First-principles data

DFT (PBEsol) run on orthorhombic Hg₃MgS₂Se₂ (Cmm2, orthorhombic) finished: energy of formation = -0.49 eV/atom
DFT (PBEsol) run on hexagonal Ni-Cu compound Ni₅Cu (P6̄m2, hexagonal), -1.5% (0001) biaxial strain finished: energy relative to the unstrained cell = 6.325 meV/atom, mean in-plane stress, positive in tension = -6.953 GPa
DFT (PBEsol) run on Hf3TiO2 (C2/m) finished: volume = 14.2 Å³/atom
DFT (PBEsol) run on Ta3In2S6 (R32) finished: volume = 20.4 Å³/atom
HSE12s run on cubic Ti-Ni compound Ti₅Ni₃ (Im3̄m, cubic) finished: calculated band gap = 0.00 eV
r²SCAN+SOC run on hexagonal Ba-Rh-Cd compound BaRh₃Cd₂ (P6/mmm, hexagonal) finished: density of states within about 0.2 eV of the Fermi level = 1.039 states/eV per atom
SCAN run on hexagonal magnesium aluminum oxide (Mg₂Al₂O₅) (P6₃/mmc, hexagonal) finished: calculated smallest direct gap = 4.445 eV
HSE06+D3 run on triclinic As₄O₇S (P1̄, triclinic) finished: calculated smallest direct gap = 4.552 eV
r2SCAN meta-GGA run on Co2CuIn2 (I4/mmm), +1.2% uniaxial strain along [100] finished: net moment = 0.69 μB/atom
r2SCAN meta-GGA run on orthorhombic Ca-Pt-Al compound Ca₂Pt₂Al (Immm, orthorhombic), -0.75% uniaxial deformation along [001] finished: lattice constant a = 4.138 Å, lattice constant b = 5.710 Å, lattice constant c = 8.969 Å, density = 7.794 g/cm³, mean distance to the nearest neighbour = 2.737 Å, shortest distance from Al to its first shell of neighbours = 2.522 Å
HSE06 hybrid DFT run on LaPt2Ge2 (I4/mmm) finished: calculated band gap = 0.00 eV; vs measured: LaPt2Ge2 (P21/c): band gap = 0 eV (a metal, no gap)
r2SCAN meta-GGA run on rhombohedral mercury beryllium sulfide (Hg₃Be₂S₅) (R3m, rhombohedral), -1% uniaxial deformation along [0001] finished: mean electron mass = 0.12 m_e
HSE06 hybrid DFT run on orthorhombic barium gallium germanide (Ba₃Ga₂Ge₂) (Immm, orthorhombic), at the lattice parameters of Ba₃Al₂Ge₂ finished: bulk modulus = 32 GPa
r2SCAN meta-GGA run on tetragonal Ca-Cr-Rh compound CaCrRh₂ (P4/mmm, tetragonal), under 9 GPa finished: volume = 15.4 Å³/atom
MACE-MPA-0 (machine-learned potential) run on Sc2RuAlO6 (R-3) finished: volume = 10.7 Å³/atom
WC run on monoclinic magnesium vanadium oxide (Mg₂V₃O₈) (C2/m, monoclinic) finished: net moment = 0.08 μB/atom
r2SCAN meta-GGA run on CoNiAgCu (Pmm2), -0.5% uniaxial strain along [001] finished: uniaxial stress, positive in tension = -0.818 GPa
DFT (PBEsol) run on hexagonal Nb-Ru compound NbRu₂ (P6₃/mmc, hexagonal) finished: calculated band gap = 0.00 eV
optB86b-vdW run on Hf3VC3N (R3m) (remark: doubtful: it includes the strain energy of another functional's geometry) finished: energy of formation = -1.16 eV/atom
SevenNet-0 (machine-learned potential) run on trigonal rubidium sodium rhodium fluoride (RbNaRhF₆) (P312, trigonal) finished: lowest optical phonon at the zone centre (negative if imaginary) = 44.20 cm⁻¹
MACE-MPA-0 (machine-learned potential) run on rhombohedral rubidium indium titanium chloride (RbIn₂TiCl₆) (R3, rhombohedral), +1.5% (0001) biaxial strain finished: volume = 33.1 Å³/atom
PBEsol+DMFT run on tetragonal Fe-Au compound FeAu₇ (I4/mmm, tetragonal) finished: largest lasting moment of a d shell in the paramagnet = 2.825 μB, largest instantaneous moment of a d shell = 2.890 μB
DFT (PBEsol) run on rhombohedral Ta-Ti-Co-Cu compound TaTiCo₃Cu (R3m, rhombohedral), +0.8% uniaxial deformation along [0001] finished: calculated band gap = 0.00 eV
r²SCAN+D3(BJ) run on monoclinic zirconium tin telluride (Zr₄SnTe₁₀) (C2/m, monoclinic) finished: density of states within about 0.4 eV of the Fermi level = 0.287 states/eV per atom
SevenNet-l3i5 (machine-learned potential) run on ReSn2S2Se4 (P3m1) (remark: doubtful: it includes the strain energy of another functional's geometry) finished: energy of formation = -0.06 eV/atom
HSE06 hybrid DFT run on monoclinic BaFe₂O₁₄Sb₄ (C2/c, monoclinic) finished: net moment = 0.38 μB/atom
MVS run on tetragonal cadmium indium nitride (CdInN) (P4/nmm, tetragonal) finished: calculated band gap = 0.00 eV
BLYP run on cubic GeO₆Sr₂V (Fm3̄m, cubic) finished: density of states within about 0.2 eV of the Fermi level = 0.440 states/eV per atom, spin polarisation near the Fermi level = 100 %, largest spin moment on one atom = 0.981 μB
r2SCAN meta-GGA run on monoclinic Al₈As₃PSb₄ (C2, monoclinic), +1.5% uniaxial deformation along [010], cell otherwise fixed finished: hole mass (harmonic mean over directions) = 0.243 m_e, energy relative to the unstrained cell = 1.792 meV/atom, uniaxial stress, positive in tension = 1.497 GPa
AM05 run on cubic Ag-W compound AgW₃ (Fm3̄m, cubic) finished: volume = 15.8 Å³/atom
rev-vdW-DF2 run on monoclinic C₂O₄Pt (P2₁/c, monoclinic) finished: energy of formation = -0.86 eV/atom
HSE06 hybrid DFT run on trigonal HfPt₄Se₇Te₃ (P3m1, trigonal), at the lattice parameters of HfSn₄Se₇Te₃ finished: calculated band gap = 0.00 eV